DFT results

compound & symmetry & theory & result \\
\hline
PuAs & Fm-3m & r2SCAN+rVV10 & average net Bader charge per Pu atom 1.54 e; average net Bader charge per As atom -1.54 e \\
Eu2H4Pd & Pnma, No. 62 & r²SCAN & average net Bader charge per Eu atom 1.36 e; average net Bader charge per Pd atom -0.61 e; average net Bader charge per H atom -0.53 e \\
La3P4Rh7 & C2/m, No. 12 & r²SCAN & average net Bader charge per La atom 1.53 e; average net Bader charge per Rh atom -0.36 e; average net Bader charge per P atom -0.51 e \\
Fr2PoBr2Cl4 & I4/mmm & r2SCAN+rVV10 & average net Bader charge per Fr atom 0.88 e; average net Bader charge per Po atom 1.87 e; average net Bader charge per Br atom -0.55 e; average net Bader charge per Cl atom -0.63 e \\
Cl5CsSrZn & C2/c, No. 15 & r2SCAN+rVV10 & average net Bader charge per Cs atom 0.88 e; average net Bader charge per Sr atom 1.63 e; average net Bader charge per Zn atom 1.19 e; average net Bader charge per Cl atom -0.74 e \\
AsRuTe & P2_1, No. 4 & r²SCAN & average net Bader charge per Ru atom -0.02 e; average net Bader charge per As atom -0.07 e; average net Bader charge per Te atom 0.09 e \\
V4GaAl & P4/mmm & r²SCAN & average net Bader charge per V atom 0.22 e; average net Bader charge per Ga atom -0.78 e; average net Bader charge per Al atom -0.08 e \\
Al3CaPd2 & P6/mmm, No. 191 & r²SCAN & average net Bader charge per Ca atom 1.40 e; average net Bader charge per Pd atom -2.42 e; average net Bader charge per Al atom 1.15 e \\
CaEuAl3O7 & P21 & r²SCAN & average net Bader charge per Ca atom 1.65 e; average net Bader charge per Eu atom 2.16 e; average net Bader charge per Al atom 2.55 e; average net Bader charge per O atom -1.64 e \\
AuCl6Pa & P-1, No. 2 & r2SCAN+rVV10 & average net Bader charge per Au atom 0.39 e; average net Bader charge per Pa atom 2.64 e; average net Bader charge per Cl atom -0.50 e \\
Ni2Sn2Y & I4/mmm, No. 139 & r²SCAN & average net Bader charge per Y atom 1.73 e; average net Bader charge per Ni atom -0.52 e; average net Bader charge per Sn atom -0.34 e \\
Pd7Sc & Fm-3m, No. 225 & r²SCAN & average net Bader charge per Sc atom 1.67 e; average net Bader charge per Pd atom -0.24 e \\